transition-state theory on r2SCAN+rVV10 gives the reaction C4H9S* → C4H8 + S* + H* at a full inhibitor layer of butanethiol (bound by BuSH + F* → C4H9S* + HF; 4.2 per nm²) on amorphous HfO2 surface with 6.7 F atoms per nm² (surface cell area 1.19 nm²) (remark: this method missed its lab check on layers' densities and losses; one patch of a glass that a learned potential made; the loss may only thin the layer; the slab has a lower form) a log10(net TOF / s⁻¹) at 150 °C, without competing reactions of -12.7, a log10(net TOF / s⁻¹) at 250 °C, without competing reactions of -7.7, a log10(net TOF / s⁻¹) at 350 °C, without competing reactions of -4.4 and a log10(net TOF / s⁻¹) at 450 °C, without competing reactions of -1.9.